First-principles data

r2SCAN gives a (20-1) slab of Ca<sub>4</sub>Cu (C2/m) a specific surface energy of 0.49 J/m^2.
r2SCAN gives a (110) slab of ZnSnSb<sub>2</sub> (I-42d) a specific surface energy of 0.54 J/m^2.
r2SCAN+rVV10 predicts that the (111) surface of TaW2 (Fmmm) has a specific surface energy of 3.94 J/m^2.
r2SCAN+rVV10 gives a (11-23) slab of AgTaWO<sub>6</sub> (R3) (remark: may be polar) a specific surface energy of 1.19 J/m^2.
r2SCAN predicts that the (011) surface of CuNpS2 (P21/c) has a specific surface energy of 0.61 J/m^2.
r2SCAN predicts that a (100) slab of PbTeO<sub>3</sub> (P4<sub>1</sub>) has a specific surface energy of 0.25 J/m^2.
r2SCAN+rVV10 predicts that the (0001) surface of TiCuSn (P63mc) has a specific surface energy of 1.57 J/m^2.
r2SCAN+rVV10 gives a (201) slab of SbAsTe<sub>3</sub> (C2/m) a specific surface energy of 0.22 J/m^2.
r2SCAN+rVV10 predicts that the (210) surface of HfZn (Pm-3m) has a specific surface energy of 2.37 J/m^2.
r2SCAN predicts that a (110) slab of Fe<sub>2</sub>Ni<sub>5</sub>Ga (Fmmm) has a specific surface energy of 1.95 J/m^2.
r2SCAN+rVV10 gives a (110) slab of Cu<sub>2</sub>TeS<sub>2</sub> (C2/m) a specific surface energy of 0.20 J/m^2.
r2SCAN predicts that a (001) slab of Fe<sub>7</sub>Ge (I4/mmm) has a specific surface energy of 1.95 J/m^2.
r2SCAN gives the (210) surface of KPO2F2 (Pnma) a specific surface energy of 0.13 J/m^2.
r2SCAN+U predicts that a (110) slab of NiGaCrO<sub>4</sub> (P4<sub>1</sub>22) has a specific surface energy of 1.75 J/m^2.
r2SCAN gives a (010) slab of CaUPt<sub>2</sub>Ge<sub>2</sub> (Imm2) a specific surface energy of 1.34 J/m^2.
r2SCAN predicts that the (211) surface of K2AlF5 (P4/mmm) has a specific surface energy of 0.37 J/m^2.
r2SCAN+rVV10 predicts that a (100) slab of lead-tin yellow type I (Pb<sub>2</sub>SnO<sub>4</sub>) (P4<sub>2</sub>/mbc) has a specific surface energy of 0.56 J/m^2.
r2SCAN predicts that a (10-10) slab of α-Ca<sub>2</sub>SiO<sub>4</sub> (P-3m1) has a specific surface energy of 1.13 J/m^2.
r2SCAN+rVV10 predicts that the (0001) surface of Y3ZrO6 (R-3) (remark: may be polar) has a specific surface energy of 1.27 J/m^2.
PBEsol predicts that a (100) slab of ScZr<sub>2</sub>In (I4/mmm) has a specific surface energy of 1.58 J/m^2.
r2SCAN gives a (110) slab of Hf<sub>4</sub>MoIr<sub>3</sub> (Im-3m) a specific surface energy of 2.16 J/m^2.
r2SCAN+rVV10 predicts that the (11-2) surface of Cu2ZnGeTe2S2 (P1) (remark: may be polar) has a specific surface energy of 0.59 J/m^2.
r2SCAN predicts that the (10-11) surface of NaBa3Ru2O9 (P63/mmc) has a specific surface energy of 0.79 J/m^2.
r2SCAN+rVV10 gives a (010) slab of MgGe<sub>2</sub>Sb<sub>2</sub> (Cmcm) a specific surface energy of 0.40 J/m^2.